Calculated properties

An interstitial Ta atom (Ta_i) in baddeleyite-type HfO2 (net spin 1 μB at charge +4 and 0 μB at charge +3) was studied in DFT-HSE06 (remark: the spin is unsure; an unsure charge correction; the host also self-traps holes; such energies were too low in their lab check), where its E_em for hole capture at q = +3 (vertical, if radiative) equals 2.29 eV and its vertical optical transition energy for hole ionization at q = +4 equals 3.85 eV. A Pt atom occupying a Ga lattice site (Pt_Ga) in wurtzite GaN (net spin 1 μB at charge +2 and 2 μB at charge +1) was studied in DFT-r2SCAN (remark: such energies were too low in their lab check), where its vertical luminescence energy for conduction-band electron capture, initial defect charge +2 equals 1.84 eV and its vertical optical transition energy for hole ionization at q = +2 equals 0.53 eV. Within HISS, P on O's site in alpha-quartz SiO2 in P3221 (net spin 0 μB at charge +5 and 1 μB at charge +4) (remark: it has rearranged away from the named sites; an unsure charge correction; such values missed their lab check) is found to have a vertical luminescence energy for conduction-band electron capture, initial defect charge +5 of 3.83 eV, an E_opt (vertical), electron photoionization to the conduction band from charge +4 of 8.93 eV and a vertical optical transition energy for hole ionization at q = +5 of 5.14 eV. Within DD-r2SCAN, a Rh atom occupying a Zr lattice site (Rh_Zr) in monoclinic ZrO2 in P21/c (net spin 1 μB at charge -2 and 0 μB at charge -3) (remark: one charge is never the lowest (negative U); such values missed their lab check) is found to have a vertical luminescence energy for conduction-band electron capture, initial defect charge -2 of 0.59 eV and an E_opt (vertical), electron photoionization to the conduction band from charge -3 of 2.44 eV. A vacancy of Si in 4H-SiC in P63mc (on the hexagonal site of Si, net spin 2 μB at charge 0 and 3 μB at charge -1, in a metastable form at charge 0) was studied in DD-r2SCAN (remark: may be a broken-symmetry spin state; such values missed their lab check), where its vertical luminescence energy for conduction-band electron capture, initial defect charge 0 equals 1.82 eV, its E_opt (vertical), electron photoionization to the conduction band from charge -1 equals 2.30 eV, its E_em for hole capture at q = -1 (vertical, if radiative) equals 1.20 eV and its vertical optical transition energy for hole ionization at q = 0 equals 1.68 eV. A substitutional Sc impurity (Sc_Si) in c-Si (net spin 1 μB at charge 0 and 0 μB at charge -1) was studied in DD-r2SCAN (remark: such values missed their lab check), where its vertical luminescence energy for conduction-band electron capture, initial defect charge 0 equals 0.58 eV and its vertical optical transition energy for hole ionization at q = 0 equals 0.57 eV. Within DFT-HSE06, a Se atom occupying a N lattice site (Se_N) in β-Si3N4 (on the N site with 3 Si neighbours at a mean 1.73 Å, net spin 1 μB at charge 0 and 0 μB at charge -1) (remark: one charge is never the lowest (negative U); such energies were too low in their lab check) is found to have a vertical luminescence energy for conduction-band electron capture, initial defect charge 0 of 0.82 eV, an E_opt (vertical), electron photoionization to the conduction band from charge -1 of 3.47 eV, an E_em for hole capture at q = -1 (vertical, if radiative) of 2.30 eV and a vertical optical transition energy for hole ionization at q = 0 of 4.94 eV. A Si atom occupying a N lattice site (Si_N) in wurtzite AlN (net spin 1 μB at charge 0 and 0 μB at charge -1) was studied in DFT-r2SCAN (remark: such energies were too low in their lab check), where its vertical luminescence energy for conduction-band electron capture, initial defect charge 0 equals 1.78 eV, its E_opt (vertical), electron photoionization to the conduction band from charge -1 equals 3.13 eV, its E_em for hole capture at q = -1 (vertical, if radiative) equals 1.77 eV and its vertical optical transition energy for hole ionization at q = 0 equals 3.13 eV.